Calculated properties

We ran one-shot HSE06 on r2SCAN+rVV10 orbitals and geometries on a substrate-free Hf0.5Zr0.5O2 film with a thickness of 10 cation layers, cut parallel to the (111) plane of the polar Pca21 crystal (polar axis along c, alternating Hf and Zr planes, 1 OH⁻ adsorbed on the positive surface and 1 H⁺ on the negative surface per 45 Å² cell) (remark: not checked against measurements) and found that its surface energy (mean of both faces, relative to the crystal and free H2O at 0 K) is 1.0 J/m², its energy relative to the bulk monoclinic (P21/c) phase and free H2O at 0 K is 200.9 meV per cation, its energy of the crystal that it was cut from relative to the bulk monoclinic (P21/c) phase is 66.1 meV per cation and its energy change from the bare film (per pair of charges put on the faces, taking up H2O, negative if favorable) is -2.695 eV.
We ran LDA on r2SCAN+rVV10 geometries on a free-standing (001) slab of tetragonal (P42/nmc) HfO2 with 6 cation layers (Miller indices referred to a 3.6 × 3.6 × 5.2 Å cell, under -3% biaxial strain, clean surfaces) (remark: not checked against measurements; it may have no barrier to the lower form; only metastable) and found that its surface energy (mean of both faces, relative to the equally strained crystal) is 1.7 J/m², its energy relative to the bulk monoclinic (P21/c) phase without strain is 597.6 meV per cation and its magnitude of the difference between its faces' vacuum levels is 0.00 eV.